Computed values

Task: estimate the r²SCAN+rVV10 with HSE06 band edges result for Fm-3m SrF2(111) on P-3m1 Pr2O3(0001) (remark: 4f levels left out).
Answer: valence offset (film less substrate) -3.12 eV and conduction offset (film less substrate) 0.751 eV

Q: What does r²SCAN+rVV10 with HSE06 band edges give for Pd5B2(201) on top of ZnSnO3(11-20) (remark: this method failed a lab check: a barrier's change between two metals on one substrate)?
A: The electron barrier is 0.0484 eV and the hole barrier is 3.10 eV.

Q: What does r²SCAN with HSE06 band edges give for Tb on ZnSe(001) (remark: this method failed a lab check: a barrier's change between two contacts on one III–V crystal; this method failed a lab check: a barrier's change between two nitrides or other such compounds on Si or Ge; 4f levels left out)?
A: The electron barrier is 0.468 eV and the hole barrier is 1.82 eV.

Task: estimate the r²SCAN+rVV10 with HSE06 band edges result for hexagonal Co(0001) on top of CaCl2(010) (remark: this method failed a lab check: a barrier's change between two metals on one substrate).
Answer: electron barrier 2.96 eV and hole barrier 4.08 eV

Task: estimate the DD-r²SCANH result for SiO2 [Fd-3m].
Answer: excess of the least direct gap over the band gap by DD-r2SCANH 0.00 eV

Task: estimate the r²SCAN+rVV10 result for Ru(10-11)/cubic C(100), fit 4 (remark: this method failed a lab check: work of separation).
Answer: work of separation 4.81 J/m²

Task: estimate the r²SCAN+rVV10 with HSE06 band edges result for B6As(0001) covered by AlN(0001)A.
Answer: valence offset (film less substrate) -0.684 eV and conduction offset (film less substrate) 1.57 eV

Q: What does r²SCAN+rVV10 with HSE06 band edges give for ScS(100) on top of Y3GaO6(110) (remark: this method failed a lab check: a barrier's change between two metals on one substrate)?
A: The electron barrier is 1.02 eV and the hole barrier is 4.41 eV.

Task: estimate the r²SCAN+rVV10 result for InP(110)/CoAl2O4(110).
Answer: work of separation 1.20 J/m², shortest distance across 2.14 Å and interface dipole -0.0866 eV

Task: estimate the r²SCAN+rVV10 result for Im-3m Nb(110) on Fm-3m CaS(100) (remark: this method failed a lab check: work of separation).
Answer: work of separation 1.19 J/m²

Task: estimate the r²SCAN+rVV10 result for Nb3N2 [Immm].
Answer: work of adhesion to GaN(10−10) by r2SCAN+rVV10 3.40 J/m²

Task: estimate the r2SCAN result for Pd7In3 [C2/m].
Answer: volume 16 Å³/atom

Q: What does r²SCAN+rVV10 give for NbPd3(001)/tetragonal GeO2(100), fit 2?
A: The shortest distance across is 1.79 Å and the interface dipole is -0.982 eV.

Q: What does r²SCAN+rVV10 with HSE06 band edges give for R-3c AlF3(10-11) on R-3 ZnSnF6(01-12)?
A: The valence offset (film less substrate) is -0.519 eV and the conduction offset (film less substrate) is 3.90 eV.

Task: estimate the r²SCAN+rVV10 result for Ti(10-11)/GeS(100) (remark: this method failed a lab check: work of separation).
Answer: work of separation 3.53 J/m²

Task: estimate the r²SCAN+rVV10 result for Rb3AuO(110)/MgCl2(0001).
Answer: work of separation 0.137 J/m², shortest distance across 3.34 Å and interface dipole -0.613 eV

Task: estimate the r²SCAN+rVV10 with HSE06 band edges result for TbMg(100) on top of tetragonal ZrO2(100) (remark: this method failed a lab check: a barrier's change between two metals on one substrate; 4f levels left out).
Answer: electron barrier 0.883 eV and hole barrier 4.81 eV

Q: What does r²SCAN with HSE06 band edges give for the IrO2–SiGe(001) interface (remark: this method failed a lab check: a barrier's change between two nitrides or other such compounds on Si or Ge)?
A: The electron barrier is 0.740 eV and the hole barrier is 0.294 eV.

Q: What does HSE06 with spin–orbit coupling give for the AlN/Ga0.375Al0.625N heterojunction grown on Ga0.375Al0.625N(0001) (remark: this method failed a lab check: barrier for holes)?
A: The hole barrier from the first layer into the second is -0.196 eV.

Task: estimate the r²SCAN+rVV10 with HSE06 band edges result for SrZnF4(101) covered by rhombohedral Al2O3(01-12).
Answer: valence offset (film less substrate) 2.10 eV and conduction offset (film less substrate) 2.64 eV

Q: What does r²SCAN+rVV10 give for Fe(110)/BeTe(110) (remark: this method failed a lab check: work of separation)?
A: The work of separation is 1.96 J/m².

Q: What does r2SCAN give for SrZnO2 [Pnma] (partner: Pt(111), face: (0 0 1))?
A: The work of adhesion to Pt(111) by r2SCAN is 1.25 J/m².

Task: estimate the r²SCAN+rVV10 result for P-3m1 NiTe2(0001) on F-43m ZnS(111)A (remark: this method failed a lab check: work of separation).
Answer: work of separation 0.474 J/m²

Task: estimate the r²SCAN+rVV10 with HSE06 band edges result for I4/mmm TiH2(101) on P63mc AlN(0001)A, fit 2 (remark: this method failed a lab check: a barrier's change between two metals on one substrate).
Answer: electron barrier 1.80 eV and hole barrier 3.84 eV